Simulation summary

Cd4Zn3S5Te2 (R3m)
functional: HSE
volume: 25.5 Å³ per atom

WPt (Pmma)
functional: GGA-PBEsol
volume: 15.1 Å³ per atom

MnRu3Sn8 (P422)
functional: r²SCAN
volume: 20.1 Å³ per atom

GeH3Cl (Cmc21), at 4.5 GPa
functional: rVV10
volume: 12.6 Å³ per atom